Calculated properties

SevenNet-0 (machine-learned potential) run on Ga₃Ni₄MgCa₂ (P4̄m2, tetragonal) finished: lowest zone-center optical phonon frequency (negative if imaginary) = 56.65 cm⁻¹
PET-OMAD-S (machine-learned potential) run on PbCaRb₂Br₆ (Fm3̄m, cubic) finished: lowest zone-center optical phonon frequency (negative if imaginary) = -38.28 cm⁻¹
PET-OMat-S (machine-learned potential) run on NiIrCrTa (Pmmm, orthorhombic) finished: lowest zone-center optical phonon frequency (negative if imaginary) = 123.0 cm⁻¹
PET-OMat-S (machine-learned potential) run on SnMn₇ (Fm3̄m, cubic) finished: lowest zone-center optical phonon frequency (negative if imaginary) = 94.91 cm⁻¹
PET-OMat-S (machine-learned potential) run on HfZrSn2O8 (P422) finished: lowest zone-center optical phonon frequency (negative if imaginary) = -53.02 cm⁻¹
PBEsol run on Cu₂Ni₅Cr (I4/mmm, tetragonal) finished: lowest zone-center optical phonon frequency (negative if imaginary) = 154.4 cm⁻¹
SevenNet-l3i5 (machine-learned potential) run on PdIrNi₄Ge₂ (P4̄m2, tetragonal) finished: lowest zone-center optical phonon frequency (negative if imaginary) = 67.93 cm⁻¹
PBEsol run on IrCoFe₆Ti₈ (I4/mmm, tetragonal) finished: lowest zone-center optical phonon frequency (negative if imaginary) = 80.92 cm⁻¹
r2SCAN run on AgCd2InSe4 (I-42m) finished: lowest zone-center optical phonon frequency (negative if imaginary) = 30.74 cm⁻¹
PBEsol run on Pb2AgCuS2F2 (P-4m2) finished: lowest zone-center optical phonon frequency (negative if imaginary) = -70.15 cm⁻¹, energy at which optical absorption first reaches 10 per micrometre = 1.596 eV, reflectivity R(λ = 589 nm) = 28.14 %, n(589 nm) = 3.050, imaginary part of the refractive index at 589 nm = 0.758, n(193 nm) = 2.066
HSE12s run on MnPtCoAl (F-43m) finished: lowest zone-center optical phonon frequency (negative if imaginary) = 159.1 cm⁻¹
PBEsol run on SnU (I4₁/amd, tetragonal) finished: lowest zone-center optical phonon frequency (negative if imaginary) = 33.73 cm⁻¹
PBEsol run on V₅Nb (Cmmm, orthorhombic) finished: lowest zone-center optical phonon frequency (negative if imaginary) = 138.1 cm⁻¹
PBEsol run on In₄NPAs₂ (P4̄m2, tetragonal) finished: lowest zone-center optical phonon frequency (negative if imaginary) = 40.87 cm⁻¹, reflectivity R(λ = 589 nm) = 34.69 %, n(589 nm) = 3.633, imaginary part of the refractive index at 589 nm = 0.887, n(193 nm) = 1.203, imaginary part of the refractive index at 193 nm = 2.426
EAM (force field) run on NiAgCo₂ (P4/mmm, tetragonal) finished: lowest zone-center optical phonon frequency (negative if imaginary) = 129.6 cm⁻¹
SevenNet-0 (machine-learned potential) run on W₂B₃ (Imm2, orthorhombic) finished: lowest zone-center optical phonon frequency (negative if imaginary) = 50.44 cm⁻¹